CdS2 in Pnnm, no. 58 by r2SCAN+rVV10 → volume per atom 21 Å^3/atom
Y2CoSiI2 in R3m, no. 160 by r2SCAN → volume per atom 28 Å^3/atom
BAs3N in P1, no. 1 by r2SCAN → volume per atom 23 Å^3/atom
Ca5Sn2As6 in P2/m, no. 10 by r2SCAN → volume per atom 26 Å^3/atom
AgCuCdInS4 in I-4, no. 82 by r2SCAN → volume per atom 23 Å^3/atom
RbNaCa2I6 in C2/m, no. 12 by r2SCAN+rVV10 → volume per atom 43 Å^3/atom
CsAg in Fm-3m, no. 225 by r2SCAN+rVV10 → volume per atom 52 Å^3/atom
Be4PoTe3 in Pmn21 by r2SCAN+rVV10 → volume per atom 23 Å^3/atom